Calculated properties

Formula	Space group	Theory	Real dielectric function ε_1(633 nm)	Imaginary permittivity ε″ at 633 nm
La2Ga5Al3	No. 72	r²SCAN	-5.9	28
GeP	No. 166	r²SCAN+rVV10	16	1.8
AuZn11In	C2/m	r²SCAN	-37	28
CaMgAuGa	No. 38	r²SCAN	-1.1	17
Y2RhSi3	No. 191	r²SCAN	3.0	23
Zr3Al3C	No. 227	r²SCAN	8.4	17
Ba2AgAl	No. 160	r²SCAN+rVV10	-8.0	8.2
Sr2Zn3Ga4Ge	No. 115	r²SCAN	-3.2	21
Ti4WC4N	No. 166	r²SCAN	2.6	8.8
Zr3RhAl3Si2	No. 189	r²SCAN	2.2	25
Sr3AuZn	No. 59	r²SCAN	-7.9	5.6
Ga3Al2	No. 2	r²SCAN	-61	21
Ta5Nb4Pd2	No. 12	r²SCAN	-8.7	26
NbRu6Al5	No. 71	r²SCAN	4.9	9.6
ScPd4Ag3	No. 139	r²SCAN	-4.1	24
SrNiPt2Ga4	R-3m	r²SCAN	-1.2	14